Computed values

Within rSCAN, a CsRbCu₂O₄(0 1 0) slab [Amm2] (7.6 Å thick film) is found to have a VBM depth below vacuum of 3.96 eV.
Within DFT-LDA, the (100) surface of In2AlAs3 [I-4m2] (6.4 Å film) is found to have a VBM depth below vacuum of 5.21 eV.